Calculations on the band of the Si-O stretch of OH bonded to Hf and Si (one mode per cell) at the reacting site after the step Hf-O-H* + AlMe3 → Hf-O-AlMe2* + CH4 (earlier: HfCl4 binds at O-H and loses Cl as HCl, then H2O replaces the grafted group's Cl with OH, releasing HCl (three times)) on α-cristobalite SiO2(101) slab bearing 4.9 single silanols (≡Si-OH) per square nanometer of surface (supercell cross-section 1.6 nm²) with GGA-PBEsol (remark: the product may have lower forms) yield a mean length of the stretching bonds of 1.692 Å.